According to HSE06@PBE, the (110) facet of SnSeS (space group Imma) (5.3 Å thick film) has an ionization potential (IP) of 6.30 eV. According to PBE, the (100) facet of yttrium niobium oxide YNbO4 (space group P21) (10.4 Å thick film) has an ionization potential (IP) of 6.77 eV. According to PBEsol, a sheet of Al8Te4Se3S (remark: doubtful) has an ionization potential (IP) of 5.12 eV. According to PBE+D3(BJ), a (11-20) film of AlBN2 (~9 Å slab cut parallel to {110} of the cubic parent structure, with Sb occupying the outermost N sites) has an ionization potential (IP) of 4.60 eV.